{"compound": "amorphous Ta2O5 with 4.7 OH per nm² on which Ru(chd)(CO)3 has adsorbed as Ru(chd)(CO)2* with release of CO", "system": "reaction Ru(chd)(CO)2* + H2 → Ru(chd)(CO)2(H2) (which leaves the surface), simulation cell cross-section 1.27 nm²", "method": "r2SCAN+rVV10", "remark": "one patch of a glass that a learned potential made; the precursor's own reaction is doubtful; the saddle may be that of another motion; the slab has a lower form", "Ru-H distance at the transition state (a bond that the reaction forms) [Å]": 2.90, "Ru-O distance at the transition state (a bond that the reaction breaks) [Å]": 3.02, "lower bound on the transition state's imaginary frequency [cm-1]": 134, "zero-point correction to the transition-state energy (relative to the separated reactants) [eV]": 0.04}